rev-vdW-DF2 predicts that SiI3CH2CHCH2 adsorbed on Si-terminated IrSi(011) (axes b < a < c) has a zero-point energy change on adsorption of 0.03 eV, a net Bader charge on the adsorbate of -0.57 e, a work function change on adsorption (one adsorbate per 1.57 nm²) of -0.50 eV and a highest harmonic wavenumber of the adsorbate of 2999 cm-1.
RPBE + dilute-defect thermodynamics gives CaSi2 (R-3m) (0.2 at.% excess Si) (remark: the same calculation in r2SCAN missed its lab check on diffusion in compounds; a lower path may exist) an effective activation energy at 300 °C of diffusion by the Ca vacancy, formation plus migration (along c) of 4.75 eV, an effective activation energy at 300 °C of diffusion by the Si vacancy, formation plus migration (along c) of 5.77 eV, an effective activation energy at 300 °C of diffusion by the divacancy, formation plus migration (along c) of 4.08 eV and an effective activation energy at 300 °C of diffusion by the Ca interstitial, formation plus migration (along c) of 6.90 eV.
r2SCAN+rVV10 predicts that boron-doped wurtzite GaN (12.5% of cation sites) (stress-free, Ga42B6N48 SQS supercell, one configuration) has a mean Born effective charge of Ga (perpendicular to c) of 2.62 e, a mean Born effective charge of Ga (along c) of 2.76 e, a mean Born effective charge of B (perpendicular to c) of 2.35 e, a mean Born effective charge of B (along c) of 2.42 e, a mean Born effective charge of N (perpendicular to c) of -2.58 e and a mean Born effective charge of N (along c) of -2.72 e.
HSE06 ΔSCF on r2SCAN+rVV10 geometries predicts that a C atom (bonded to 3 H and Al; C-Al 1.95 Å) of intact adsorbed AlMe2Cl on hydroxyl-covered monoclinic HfO2(-111) with OH densities of 2.3 nm⁻² (terminal) and 2.3 nm⁻² (bridging) (surface concentration Γ = 0.76 nm⁻²) (remark: its lab check passed, but had no case like this) has a core-level C 1s binding energy (from the vacuum level of the adsorbate-free surface, calibrated to one measured line) of 288.16 eV.